Within r2SCAN with semicore states, an O atom (bonded to 1 In and 3 Ga at 1.91 to 2.55 Å) in amorphous indium-gallium oxide (1:5 In:Ga) (defect-free, melt-quenched sample 5) (remark: such values missed their lab check; a learned potential made the glass) is found to have a ¹⁷O quadrupole coupling C_Q (eQV_zz/h) of 2.50 MHz.
Within optB86b-vdW on r2SCAN geometries, Ge diffusion via vacancies in Ti5Si3 (pentatitanium trisilicide) [P63/mcm] (initial configuration Ge on Ti site plus V(Ti), ground-state pair has Ge shifted to the Si site) (remark: not checked against measurements; the host rearranges differently round the pair and the lone vacancy) is found to have a vacancy–solute binding energy, positive for attraction of 0.35 eV.